Simulation summary

According to SevenNet-0 (machine-learned potential), Ca4SnSiO8 in Cmmm (remark: without LO-TO splitting) has a highest-frequency Γ mode without LO–TO splitting of 844 cm^-1.
At the MACE-MPA-0+D3(BJ) (machine-learned potential) level, YScGe2O7 in C2 (remark: without LO-TO splitting) shows a highest-frequency Γ mode without LO–TO splitting of 836 cm^-1.